Computed values

Tc(SO4)2 in C2/c; r²SCAN+rVV10; electron effective mass along a 18 m_e
C28H22Br4O4 in P-1; r²SCAN+rVV10; conduction-band effective mass at 3° from the a axis 0.60 m_e; electron effective mass at 12° from the c axis 6.2 m_e
C5H8O3 in C2/c; r²SCAN+rVV10; electron effective mass at 2° from the c axis 2.1 m_e; effective electron mass in the b direction 6.1 m_e; electron mass in a direction 2° away from the perpendicular to the b–c plane 8.0 m_e
C4H4CdN6S4 in C2/c; r²SCAN+rVV10; effective mass of electrons at an angle of 28° to the normal of the ab plane 1.5 m_e; electron mass 3° off the [10−1] direction 2.2 m_e; effective electron mass in the b direction 4.8 m_e
KNaZnH4 in P2_1/m; r²SCAN; electron effective mass at 11° from the c axis 0.55 m_e; effective electron mass in the b direction 0.62 m_e; electron mass in a direction 11° away from the perpendicular to the b–c plane 1.1 m_e
K2MnH5 in P4/mmm; r²SCAN; me* in the ab plane 0.89 m_e; electron effective mass along c 16 m_e
C12H14O10 in P-1; r²SCAN+rVV10; electron mass in a direction 4° away from the perpendicular to the b–c plane 3.1 m_e; effective mass of electrons at an angle of 9° to the normal of the ab plane 15 m_e; effective electron mass along a direction 8° from [010] 27 m_e
titanium(III) oxychloride in Pmmn; r²SCAN+U+rVV10; effective electron mass in the b direction 0.84 m_e; electron effective mass along a 42 m_e
Zn3Mn2Si4O14 in C2/c; r²SCAN+U; electron effective mass at 8° from the c axis 6.2 m_e; electron mass in a direction 8° away from the perpendicular to the b–c plane 7.0 m_e; effective electron mass in the b direction 13 m_e
K2SnTe3 in Cmce; r²SCAN+rVV10; electron effective mass along c 0.50 m_e; effective electron mass in the b direction 0.56 m_e; electron effective mass along a 0.84 m_e
Ga2SbS4 in P4/nnc; r²SCAN; me* in the ab plane 3.8 m_e; electron effective mass along c 1.9 m_e
Cs4ZnSb2 in R-3m; r²SCAN+rVV10; me* in the ab plane 0.33 m_e; electron effective mass along c 0.27 m_e